Hf(0001) on AgCd2GaS4(110) / r2SCAN+rVV10 (remark: this method failed a lab check: work of separation) / work of separation per unit area: 2.47 J/m2
HfSiO4(100) on GaSb(110) / r2SCAN+rVV10 / work of separation per unit area: 0.790 J/m2 / minimum interfacial distance: 2.01 angstrom / interface dipole: -0.0548 eV
Au(100) on ThP(100) / r2SCAN+rVV10 / work of separation per unit area: 2.10 J/m2 / minimum interfacial distance: 3.20 angstrom / contact potential: 2.33 eV
P63/m Si3N4(0001) on F-43m BeSe(111)A / r2SCAN+rVV10 / work of separation per unit area: 2.22 J/m2 / minimum interfacial distance: 1.62 angstrom / interface dipole: 1.11 eV
Ag(100) on RbMnF3(100) / r2SCAN+rVV10 (remark: this method failed a lab check: work of separation) / work of separation per unit area: 0.771 J/m2
KMgF3(100) on SrTiO3(100) / r2SCAN+rVV10 / work of separation per unit area: 1.94 J/m2 / minimum interfacial distance: 1.98 angstrom / interface dipole: 0.885 eV
NiTe2(0001) on Nb2O5(100) / r2SCAN+rVV10 (remark: this method failed a lab check: work of separation) / work of separation per unit area: 0.345 J/m2
TaC(100) on Zr2Si(001) / r2SCAN+rVV10 / work of separation per unit area: 3.10 J/m2 / minimum interfacial distance: 2.37 angstrom / contact potential: -0.419 eV
MgAs4(100) on P(010) / r2SCAN+rVV10 / work of separation per unit area: 0.270 J/m2 / minimum interfacial distance: 2.76 angstrom / interface dipole: 0.199 eV
InP(110) on TiCoSb(110) / r2SCAN+rVV10 / work of separation per unit area: 2.41 J/m2 / minimum interfacial distance: 2.20 angstrom / interface dipole: 0.151 eV
bilayer AlGeTe3 / r2SCAN+rVV10 (remark: this method failed a lab check: work of separation) / separation energy per unit area: 0.245 J/m2
P-6m2 InSe(0001) on P-3m1 HfS2(0001) / r2SCAN+rVV10 / work of separation per unit area: 0.218 J/m2 / minimum interfacial distance: 3.49 angstrom / interface dipole: -0.0126 eV